Calculated properties

We ran DFT-r2SCAN on rhombohedral intermetallic La3Ni8Al [No. 160] and found that its absorption of a small sphere in water (400 to 700 nm) is 13 μm²/μm³ and its absorption of a small sphere in water (700 to 1350 nm) is 4.3 μm²/μm³.
We ran r2SCAN+SOC on SrBi2Ta2O9 [Cmc21] and found that its valence spin splitting is 0.00 meV and its conduction spin splitting is 130 meV.